DFT results

HSE06 on r²SCAN geometries run on amorphous form of InGaZnO4, O atom (bonded to 1 In, 1 Ga and 1 Zn at 1.81 to 2.10 Å), melt-quench model no. 3, without defects (remark: such values missed their lab check; a learned potential made the glass) finished: ¹⁷O quadrupole coupling constant (C_Q) = 5.19 MHz
HSE06 on r²SCAN geometries run on a-InGaO (In:Ga = 1:2), O atom (neighbours Ga at 1.81 Å (which has 4 O), Ga at 1.91 Å (4 O), In at 2.14 Å (5 O); 2.56 Å from the defect) at an O vacancy holding one H (charge +1; as H on metal; the missing O was bonded to 1 In and 2 Ga; nearest metals Ga at 1.9 Å, Ga at 2.0 Å, In at 2.3 Å, In at 3.3 Å and Ga at 3.5 Å) (remark: such values missed their lab check; a learned potential made the glass) finished: ¹⁷O quadrupole coupling constant (C_Q) = 6.49 MHz, quadrupole asymmetry parameter η = 0.40
r²SCAN with semicore states run on non-crystalline In–Ga–Zn oxide with [In]:[Ga]:[Zn] = 2:1:1, O atom (bonded to 2 In and 1 Ga at 1.91 to 2.23 Å), melt-quench model no. 1, without defects (remark: such values missed their lab check; a learned potential made the glass) finished: ¹⁷O quadrupole coupling constant (C_Q) = 4.10 MHz
r2SCAN meta-GGA run on amorphous In-Ga-Zn oxide (In:Ga:Zn = 4:2:3), O atom (bonded to 1 In and 2 Zn; 3.48 Å from the defect) at an O vacancy holding two H (charge +2; as one H on metal and a hydroxyl; the missing O was bonded to 3 In; nearest metals In at 2.0 Å, In at 2.2 Å, In at 2.2 Å, Ga at 3.0 Å and Zn at 3.1 Å) (remark: such values missed their lab check; a learned potential made the glass) finished: ¹⁷O quadrupole coupling constant (C_Q) = 4.43 MHz, quadrupole asymmetry parameter η = 0.68
HSE06 on r²SCAN geometries run on non-crystalline In–Ga–Zn oxide with [In]:[Ga]:[Zn] = 2:2:1, O atom (bonded to 2 In, 1 Ga and 1 Zn at 1.90 to 2.25 Å), melt-quench model no. 1, without defects (remark: such values missed their lab check; a learned potential made the glass) finished: ¹⁷O quadrupole coupling constant (C_Q) = -2.59 MHz
LAK on r²SCAN geometries run on non-crystalline In–Ga–Zn oxide with [In]:[Ga]:[Zn] = 1:3:2, O atom (neighbours Zn at 1.95 Å (which has 4 O), Zn at 2.02 Å (3 O), In at 2.08 Å (6 O), Zn at 2.09 Å (5 O); 2.64 Å from the defect) at an O vacancy holding two H (charge 0; as two H on metals; the missing O was bonded to 1 Ga and 3 Zn; nearest metals Ga at 1.8 Å, Zn at 2.0 Å, Zn at 2.2 Å, Zn at 2.2 Å and Ga at 3.0 Å) (remark: such values missed their lab check; a learned potential made the glass) finished: ¹⁷O quadrupole coupling constant (C_Q) = 2.56 MHz, quadrupole asymmetry parameter η = 0.70
LAK on r²SCAN geometries run on a-InZnO (In:Zn = 1:3), O atom (bonded to 4 Zn; 3.85 Å from the defect) at an O vacancy (charge +2; the missing O was bonded to 2 In and 2 Zn; nearest metals In at 2.1 Å, Zn at 2.6 Å, Zn at 2.6 Å, In at 2.7 Å and Zn at 3.2 Å) (remark: such values missed their lab check; a learned potential made the glass; includes a lasting rearrangement of the glass) finished: ¹⁷O quadrupole coupling constant (C_Q) = 1.69 MHz
LAK on r²SCAN geometries run on a-GaZnO (Ga:Zn = 5:1), O atom (bonded to 2 Ga and 1 Zn; 3.08 Å from the defect) at an O vacancy (charge +2; the missing O was bonded to 2 Ga and 2 Zn; nearest metals Ga at 2.2 Å, Ga at 2.4 Å, Zn at 2.5 Å, Zn at 2.7 Å and Ga at 3.0 Å) (remark: such values missed their lab check; a learned potential made the glass; includes a lasting rearrangement of the glass) finished: ¹⁷O quadrupole coupling constant (C_Q) = 5.20 MHz
HSE06 on r²SCAN geometries run on amorphous In-Ga-Zn oxide (In:Ga:Zn = 3:1:2), O atom (bonded to 2 In and 2 Zn at 1.95 to 2.44 Å), defect-free, quenched sample 3 (remark: such values missed their lab check; a learned potential made the glass) finished: ¹⁷O quadrupole coupling constant (C_Q) = 2.97 MHz